Computed values

| crystal | case | theory | remark | Arrhenius activation energy of molecular desorption (250 °C) [eV] | log10 of the prefactor of molecular desorption in s⁻¹ (250 °C) | log10 of the rate constant of molecular desorption in s⁻¹ (150 °C) | log10 of the rate constant of molecular desorption in s⁻¹ (250 °C) | log10 of the rate constant of molecular desorption in s⁻¹ (350 °C) |
|---|---|---|---|---|---|---|---|---|
| a-SiO2 with a surface OH coverage of 4.1 per nm² | bis(acetylacetonato)dicarbonylruthenium adsorbed on a full inhibitor layer of (dimethylamino)trimethylsilane (bound by SiMe3(NMe2) + H* → SiC3H9* + C2H7N; 2.8 per nm²), 1.45 nm² periodic slab model | transition-state theory on r2SCAN+rVV10 | not checked against measurements; one patch of a glass that a learned potential made; the slab has a lower form; with estimated vibrations | 0.69 | 18.7 | 10.4 | 12.0 | 13.1 |